First-principles data

According to ωB97X-D3(BJ), the gas-phase ligand exchange Nb(CH3)2Cl3 + Al(CH3)3 → Nb(CH3)3Cl2 + Al(CH3)2Cl has a Nb-Cl distance (reacting bond in the first reactant) of 2.31 Å, a Nb-Cl Mayer bond order (reacting bond in the first reactant) of 1.15, a Hirshfeld charge on the Nb in the first reactant of 0.77 e, a Al-C distance (reacting bond in the second reactant) of 1.96 Å, a Al-C Mayer bond order (reacting bond in the second reactant) of 1.05 and a Hirshfeld charge on the Al in the second reactant of 0.59 e.
According to GGA-PBEsol, diffusion of the pair of substitutional Co and a vacancy on Ni sites along the Σ3 (111)[1-10] symmetric tilt grain boundary in CsCl-type NiAl (remark: not checked against measurements) has a segregation energy from the same defect in bulk NiAl (negative if bound) of -0.17 eV.
At the r2SCAN+rVV10 level, the etch step (*Ge)(*Si)(*SiH)GeH + H(g) → (*Ge)(*SiH)GeH2 + *Si• (H• breaking the Ge-Si back bond, from the Ge side) on dimerized Si0.5Ge0.5(100)-(2×1) with all dimer atoms singly capped by hydrogen (at a site with one Ge that starts bonded to H at 1.54, Si at 2.40, Si at 2.46 and Ge at 2.44 Å, whose 2.40 Å bond breaks, 1.22 nm² cell) (remark: its k-points omit Γ, so the gap may be too wide; one random arrangement of the alloy) shows a highest occupied level of the slab (before the step, relative to vacuum) of -5.06 eV and a lowest unoccupied level of the slab (before the step, relative to vacuum) of -3.38 eV.
According to r2SCAN ΔSCF on r2SCAN+rVV10 geometries, an O atom (in F4HO2W; bonded to O and W) of the adsorbed product of the step O-WF5* + H2O2 → O-WF4(OOH)* + HF (earlier: WF6 binds at O-H and loses F as HF) on α-cristobalite SiO2(101) with 4.9 single silanols per nm² (coverage 0.61 per nm²) (remark: not checked against measurements; the product may have lower forms) has an initial-state part of the O 1s shift (relative to O bonded to H and O in gaseous H2O2) of 1.38 eV.
According to HSE06 ΔSCF on r2SCAN+rVV10 geometries, a Ga atom (in CH2Ga; bonded to C, and to 3 O of the surface) of the adsorbed product of the step O-GaMe2* → O-Ga(CH2)* + CH4 (earlier: GaMe3 binds at O-H and loses Me as CH4) on hydroxylated β-Ga2O3(010), with 5.8 terminal OH and 5.8 bridging OH per nm² (coverage 0.73 per nm²) (remark: its lab check passed, but had no case like this; the product may have lower forms) has a core-level Ga 2p3/2 binding-energy shift (relative to the substrate's own line) of 0.33 eV.
At the r²SCAN level, Ni on Si's site at the Si core of the Frank partial of vacancy type in SiC (P63mc) (4H polytype, Burgers vector 1/4[0001], line along ⟨11-20⟩, fault plane (0001), lowest core structure found, one defect per 12.3 Å of line) (remark: this method missed its lab check in Si; the clean core has a lower form, which was corrected for) shows a binding energy to the dislocation (positive if they attract, charge -1) of 2.22 eV, a binding energy to the dislocation (positive if they attract, charge +1) of 2.85 eV and a binding energy to the dislocation (positive if they attract, charge 0) of 2.64 eV.
According to r²SCAN, an In atom (bonded to 5 O; 3.83 Å from the defect) at an O vacancy with one H 2.5 Å away (charge -1; as H on metal; the missing O was bonded to 2 In and 1 Ga; the metals nearest to the vacant site are In at 1.4 Å, Ga at 1.6 Å, In at 2.2 Å, In at 3.2 Å and In at 3.5 Å) in In-Ga-Zn oxide (amorphous, 10:1:1 metal atomic ratio) (remark: such values missed their lab check, which had only other elements; a learned potential made the glass; metals trap two of the electrons, and in HSE06 such forms are almost never as stable as charge +1) has a quadrupole coupling C_Q of ¹¹⁵In of 185 MHz and a field-gradient asymmetry η of 0.08.
According to r2SCAN on HSE06 geometries, the carbon-oxygen pair (C_N–O_N) in AlN (charge +1, spin 1/2, about C1 symmetry, nucleus: Al with 3 N at 1.87 to 1.91 Å and 1 C at 1.95 Å, 1.95 Å from the atom with the most spin) (remark: the isotropic part lacks core polarization) has an isotropic ²⁷Al hyperfine coupling a of -2.08 MHz and an axial ²⁷Al hyperfine coupling b (A∥ = a + 2b) of 6.88 MHz.